Computed values

With r2SCAN+rVV10, we obtain for the (210) surface of PbCrO4 [Pnma] (no spin) a surface energy σ of 0.4 J/m^2.
Calculations on Zn7Fe22O40 [P1] with r2SCAN+U yield a ΔHf of -1.7 eV atom⁻¹.
Calculations on LaMnNi₂ [Cmcm] with r²SCAN yield a theoretical density of 7.12 g/cm3, an energy relative to competing phases of 110 meV atom⁻¹, an atomisation energy per atom of 4.28 eV atom⁻¹ and a density of states at the Fermi level of 0.44 per eV per atom.
Calculations on W₂Si [I4/mcm] with r²SCAN yield a total magnetic moment per atom of 0.0 μ_B/atom.
Calculations on Sr₂IrO₅ [Pna2₁] with r²SCAN yield a theoretical density of 6.82 g/cm3, an energy relative to competing phases of -3 meV atom⁻¹ and an atomisation energy per atom of 5.19 eV atom⁻¹.
With r²SCAN, we obtain for Li3Be2As2Cl [I4/mmm] a V/N of 15 Å^3/atom.
With r2SCAN+U, we obtain for Li2CoO3 [Fddd] a theoretical density of 4.22 g/cm3 and an energy relative to competing phases of -9 meV atom⁻¹.
Calculations on CoSnNbO₆ [Pnc2] (without spin polarization) with r2SCAN+U+rVV10 yield a calculated band gap of 2.1 eV.
With r²SCAN, we obtain for BaLa₅Ga₃ [Pnma] (without spin polarization) a theoretical density of 5.95 g/cm3, an atomisation energy per atom of 3.80 eV atom⁻¹ and a density of states at the Fermi level of 1.095 per eV per atom.
With r²SCAN, we obtain for SrCr4N4 [I4/m] a theoretical density of 5.89 g/cm3, an energy relative to competing phases of 124 meV atom⁻¹, an atomisation energy per atom of 4.60 eV atom⁻¹ and a density of states at the Fermi level of 0.35 per eV per atom.
Calculations on Al₄GeC₂ [R-3m] with r²SCAN yield a theoretical density of 3.16 g/cm3, an atomisation energy per atom of 4.68 eV atom⁻¹ and a density of states at the Fermi level of 0.098 per eV per atom.
With r²SCAN, we obtain for Rb₂K₂ZrPo₄ [P-4] a total magnetic moment per atom of 0.0 μ_B/atom.
Calculations on Li₆MgNiCr₆O₁₄ [R-3] with r2SCAN+U yield a ΔHf of -2.4 eV atom⁻¹.
Calculations on MnCoAl [Cmcm] with r²SCAN yield a V/N of 12 Å^3/atom.
Calculations on CaMgRh₂O₅ [C2/m] with r²SCAN yield a V/N of 12 Å^3/atom.
With r2SCAN+U, we obtain for TiRu₂O₆ [P4₂/mnm] a V/N of 11 Å^3/atom.